First-principles data

According to transition-state theory on HSE06-D3(BJ)//r²SCAN+rVV10, the reaction O-H* + RuO4 → O-RuO3(OH)* at a full inhibitor layer of butyl(dimethylamino)dimethylsilane (bound by SiMe2(nBu)(NMe2) + H* → SiC6H15* + C2H7N; 2.1 per nm²) on amorphous SiO₂ surface with an OH density of 4.1 nm⁻² (1.45 nm² cell, gas at 10 Pa) (remark: not checked against measurements; one patch of a glass that a learned potential made; the product can fall back, so it assumes a further step that takes 1 s; the slab has a lower form; with estimated vibrations) has a log10 of the net rate per site in s⁻¹, ignoring competing reactions (150 °C) of -23.5, a log10 of the net rate per site in s⁻¹, ignoring competing reactions (250 °C) of -21.4 and a log10 of the net rate per site in s⁻¹, ignoring competing reactions (350 °C) of -19.9.
According to a mean-field microkinetic model on optB88-vdW//rev-vdW-DF2 (worse than guessing on published processes), thermal ALD of PtSi on Si-terminated PtSi(011) (axes b < a < c) from Pt(CH2CHCH2)2, then SiH3CH3 (doses: 10 Pa for 2 s then 100 Pa for 10 s, with 5 s purges) (remark: this model missed its lab check; growth from the precursor alone may be false; the model has no sink for the precursor's carbon, so any that stays limits growth; saturation is unsure, as dense layers rebuild the surface; no growth of PtSi, with solid C favoured; that may be false, as this functional puts deposition too far uphill) has a net Pt growth per cycle (400 °C) of 0.021 atoms/nm² and a net Si growth per cycle (400 °C) of 0.021 atoms/nm².